First-principles data

Al2InSb3 in P3m1; DFT-PBEsol; Debye temperature from elastic constants: 245.7 K